{"formula": "(101) surface of α-cristobalite SiO2 with 4.9 Q³ silanols/nm²", "case": "band of the Si-O stretch of OH bonded to Hf and Si (mixed with the motion of the slab's own bonds; one mode per cell) at the reacting site before the step O-HfCl3* + H2O → O-HfCl2(OH)* + HCl (earlier: HfCl4 binds at O-H and loses Cl as HCl), supercell cross-section 1.6 nm²", "xc": "rev-vdW-DF2", "⟨d⟩ of the stretching bonds [Å]": 1.688}
{"formula": "the aqueous reaction CH3C(O)OOH + GeHF3 → CH3COOH + GeF3(OH)", "case": "undissociated molecules at 1 mol/L in pure water, no explicit solvent", "xc": "ωB97M-V/C-PCM//B3LYP-D4", "remark": "checked against only a few measurements", "ΔG of reaction (25 °C) [kJ mol⁻¹]": -351.8}
{"formula": "atomic F adsorbed on aminated monoclinic HfO2(001), with 3.8 bridging NH2 and 3.8 bridging OH per nm²", "case": "0.95/nm² coverage", "xc": "rev-vdW-DF2//r²SCAN+rVV10", "remark": "not checked against measurements; the surface is metastable, as it has a lower form; a bond of the surface opens", "adsorption energy, defined as E(adsorbate/surface) − E(surface) − E(free adsorbate) [eV]": -3.33, "binding energy relative to ½ F2 (negative = more stable than ½ F2) [eV]": -2.15}
{"formula": "the gas-phase silylation PtCl2(CO)2 + SiH4 → Pt(SiH3)Cl(CO)2 + HCl", "xc": "r²SCAN-D4//ωB97X-D3(BJ)", "remark": "not checked against measurements", "enthalpy of the singlet transition state for step 1 of 2 relative to the separated reactants at 298 K [kJ mol⁻¹]": 98.5}